Computed values

Al4AsP3 [Cm]; DFT-PBEsol; mass per unit volume: 2.719 g/cc; ⟨d_NN⟩: 2.378 angstrom; lattice constant a: 14.47 angstrom; b: 3.900 angstrom; cell parameter along the c axis: 6.747 angstrom; conventional unit-cell parameter β: 117.8 °
rutile tin dioxide, (100)-oriented surface, 11.9 Å thick layer; DFT-PBEsol; surface energy per unit area: 1.3 J m-2